Simulation summary

amorphous InGaZnO4 generated with a cooling rate of 270 K/ps, O atom (bonded to 2 In and 1 Ga; 3.09 Å from the defect) at an O vacancy (charge +2; the missing O was bonded to 2 In and 2 Zn; nearest metals In at 2.2 Å, In at 2.4 Å, Zn at 2.7 Å, Zn at 2.9 Å and Zn at 3.1 Å) by r²SCAN (remark: such values missed their lab check; a learned potential made the glass) => quadrupole coupling C_Q of ¹⁷O 5.56 MHz, field-gradient asymmetry η 0.27